First-principles data

Within DFT (r2SCAN), Al on Cu's site at the coherent twin boundary on (111) in cubic Cu (#225) (remark: not checked against measurements) is found to have a segregation energy at the site closest to the fault plane (negative = bound) of -0.043 eV.
Within r2SCAN (VASP), B on Ge's site at the coherent twin boundary on (111) in cubic Ge (#227) (q = 0, including its carrier, as in heavily doped material) (remark: not checked against measurements) is found to have a segregation energy at the site closest to the fault plane (negative = bound) of 0.062 eV and a segregation energy at the lowest-energy site near the fault (negative = bound) of -0.001 eV.
Si on As's site at the intrinsic stacking fault on (111) in cubic AsGa (#216) (net charge -1 e) was studied in r2SCAN (VASP) (remark: not checked against measurements; uncertain by about 0.005 eV from the potential step across the fault), where its dopant segregation energy at the site closest to the fault plane, taken from the side of the polar fault with the lower dopant energy, negative values meaning segregation is favored equals 0.024 eV and its minimum segregation energy over sites near the planar fault, for the side of the polar fault on which the defect has the lower energy, negative if bound to the fault equals 0.007 eV.
Within r2SCAN+rVV10 on rescaled rev-vdW-DF2 geometries, Cl in place of one Ti atom in the top plane of the Si/Ti-terminated C54-TiSi2(131) surface (unit cell with a < b < c, Cl leaves the site during geometry optimization) (remark: the same calculation in rev-vdW-DF2 missed its lab check on pure metals; metastable, as the impurity lies lower away from the site; reference state: a host atom moved far off its site; reference state: metastable, as a structure with a displaced host atom lies lower) is found to have a ΔE_seg (this site minus the equivalent site at 4.6 Å depth) of -4.78 eV.
Within PBEsol on r2SCAN geometries, Bi on Pt's site at the top of the slip by 1/6[11-2] on (111) in cubic Pt (#225) (remark: not checked against measurements) is found to have a segregation energy at the site closest to the fault plane (negative = bound) of -0.350 eV.
Within DFT (r2SCAN), Zn on Ga's site at the I1 stacking fault on (0001) in GaN (P63mc) (charge -1) (remark: not checked against measurements) is found to have a dopant segregation energy at the site closest to the fault plane, taken from the side of the polar fault with the lower dopant energy, negative values meaning segregation is favored of 0.074 eV and a minimum segregation energy over sites near the planar fault, for the side of the polar fault on which the defect has the lower energy, negative if bound to the fault of 0.000 eV.
P on Ru's site at the coherent twin boundary on (10-11) in hexagonal Ru (#194) was studied in PBEsol on r2SCAN geometries (remark: not checked against measurements), where its segregation energy at the smaller site in the fault plane (negative = bound) equals -1.119 eV.
Within PBEsol on r2SCAN geometries, Ru on Rh's site at the top of the slip by 1/6[11-2] on (111) in Rh (Fm-3m) (remark: not checked against measurements) is found to have a segregation energy at the site closest to the fault plane (negative = bound) of 0.067 eV and a segregation energy at the lowest-energy site near the fault (negative = bound) of -0.040 eV.
Within BEEF-vdW on rescaled rev-vdW-DF2 geometries, Al substituting for one Zr atom at a depth of 1.1 Å in Si-terminated ZrSi2(021) (axes c < a < b) (remark: the same calculation in rev-vdW-DF2 missed its lab check on pure metals; reference state: metastable, as a structure with a displaced host atom lies lower) is found to have a ΔE_seg (this site minus the equivalent site at 4.6 Å depth) of -1.14 eV.
Mg on Zn's site at the inversion domain boundary of the type IDB* on (10-10) in hexagonal OZn (#186) (net charge 0 e) was studied in HSE06 on r2SCAN geometries (remark: not checked against measurements), where its segregation energy at the site closest to the fault plane (negative = bound) equals -0.005 eV and its segregation energy at the lowest-energy site near the fault (negative = bound) equals -0.015 eV.
Zr on Si's site at the stacking fault (4,1) on (0001) in hexagonal CSi (#186) (polytype 4H, Zhdanov numbers along the outward normal of the Si face, net charge 0) was studied in r2SCAN (VASP) (remark: not checked against measurements), where its segregation energy at the site closest to the fault plane (relative to the bulk cubic site, negative if bound) equals 0.224 eV and its segregation energy E_seg from the bulk cubic (k) site to the most favourable site near the fault (negative for binding) equals 0.010 eV.
Within PBEsol on r2SCAN geometries, Al on Ta's site at the coherent twin boundary on (112) in Ta (Im-3m) (after sliding sideways from the ideal structure) (remark: not checked against measurements; the reference site may not be converged) is found to have a segregation energy at the site closest to the fault plane (negative = bound) of -0.127 eV.